Task: estimate the r²SCAN result for the (110) facet of MgLaZnIn (F-43m, No. 216) (film thickness 7.7 Å) (remark: doubtful).
Answer: work function 3.69 eV

Q: What does PBEsol give for a (100) slab of Pd2Au3In2 (film thickness ~9 Å, plane indexed on the ordered lattice)?
A: The work function is 4.68 eV.

Task: estimate the optPBE-vdW result for the (10-10) facet of SrCu3Si2 (P63/mmc, No. 194) (film thickness 7.0 Å).
Answer: work function 4.24 eV

Task: estimate the HSE06 result for an atomically thin sheet of MoVS3Se (remark: doubtful).
Answer: work function 6.05 eV

Task: estimate the rev-vdW-DF2 result for a (110) slab of W5As4 (≈14 Å thick, As → Bi substitution at the outermost As sites).
Answer: work function 4.13 eV

Task: estimate the r²SCAN result for the (010) facet of Au5Zn2Al2 (C2/m, No. 12) (film thickness 8.7 Å).
Answer: work function 4.75 eV

Task: estimate the PBEsol result for a (100) slab of Ti2PtNi2 (film thickness ~10 Å, plane indexed on the ordered lattice).
Answer: work function 3.99 eV

Experiment gives Sn (β, tetragonal, I41/amd) a work function of 4.38 eV (photoelectric).
Q: What does HSE06 give for the (0001) facet of hcp Sn (film thickness 5.3 Å)?
A: The work function is 4.21 eV.

Q: What does HSE06 give for the (001) surface of LaRhIn2 (Cmcm) (11.9 Å film)?
A: The work function is 3.91 eV.

Task: estimate the LDA result for the (110) facet of VMo (Pm-3m, No. 221) (film thickness 10.7 Å).
Answer: work function 4.52 eV

Task: estimate the r²SCAN result for the (10-11) facet of Nb3W2Mo2 (R-3m, No. 166) (film thickness 7.7 Å).
Answer: work function 4.13 eV

Task: estimate the SG4 result for the (001) surface of SrBiAs (Cmcm) (6.5 Å film).
Answer: work function 3.58 eV

Task: estimate the r²SCAN result for the (001) facet of Pd6CuAl2 (Fmmm, No. 69) (film thickness 6.1 Å).
Answer: work function 4.79 eV

Q: What does PBEsol give for the (100) surface of Sr2Au2Al (Fdd2) (10.8 Å film)?
A: The work function is 3.00 eV.

Task: estimate the r²SCAN result for the (11-20) facet of SrMgZn2 (R-3m, No. 166) (film thickness 4.6 Å).
Answer: work function 3.36 eV

Q: What does PBEsol give for the (110) surface of ZrTi4 (I4/m) (13.9 Å film)?
A: The work function is 3.42 eV.